Simulation summary

InPt₂Pr₂ (P4/mbm, tetragonal) by r2SCAN → elastic constant (C11) 118 GPa, elastic constant (C12) 80.6 GPa, elastic constant (C13) 80.5 GPa, elastic constant (C33) 130 GPa, elastic constant (C44) 44.1 GPa, elastic constant (C66) 41.5 GPa
AlIn₂La₆ (P-62m, hexagonal) by r2SCAN → elastic constant (C11) 55.6 GPa, elastic constant (C12) 32.4 GPa, elastic constant (C13) 31.2 GPa, elastic constant (C33) 55.9 GPa, elastic constant (C44) 18.5 GPa